At the HISS level, a slab model of the (010) surface of Cs$_{4}$O$_{4}$Ru (roughly 13 angstroms thick, using the ordered phase's crystallographic axes) shows a calculated energy band gap of 2.14 eV.
According to SOGGA11-X, HfPt$_{2}$S$_{8}$Ti (space group P2/m, monoclinic) has a calculated energy band gap of 2.97 eV.
At the HSE06 level, Sb$_{3}$TeY$_{4}$ (space group Cmmm, orthorhombic) shows a calculated energy band gap of 0.00 eV.
At the HSE06 level, a (110)-oriented surface of Ir$_{4}$NiRh$_{5}$ (space group P4/mmm, tetragonal) (7.6 Å thick) shows a calculated energy band gap of 0.00 eV.
According to r²SCAN+rVV10, the (110) surface of CoCrO4 (space group Cmcm) (4.5 Å film) has a calculated energy band gap of 1.32 eV.
According to HISS, a (100)-oriented surface of Ba$_{2}$Ge$_{2}$OY$_{2}$ (space group I4/mmm, tetragonal) (7.0 Å thick) has a calculated energy band gap of 0.00 eV.
According to r2SCAN, a (11-20)-oriented surface of Co$_{3}$FeNi$_{4}$ (space group R3m, rhombohedral) (6.1 Å thick) has a calculated energy band gap of 0.00 eV.
At the r²SCAN+D3(BJ) level, a (001)-oriented surface of CGa$_{2}$Nb$_{3}$ (space group P4$_{1}$32, cubic) (8.8 Å thick) shows a calculated energy band gap of 0.00 eV.
According to r2SCAN, the (100) surface of CaMnRuGe2 (space group I-4m2) (8.0 Å film) has a calculated energy band gap of 0.00 eV.
According to optB88-vdW, the (100) surface of Hf2Ti3Ge4 (space group P21/c) (12.9 Å film) has a calculated energy band gap of 0.00 eV.
According to N12-SX, CoCu$_{2}$IrS$_{4}$ (space group Pm, monoclinic) has a calculated energy band gap of 1.73 eV.
According to EV93, a (110)-oriented surface of Ru$_{3}$Si$_{2}$Ta (space group P4/mmm, tetragonal) (8.2 Å thick) has a calculated energy band gap of 0.00 eV.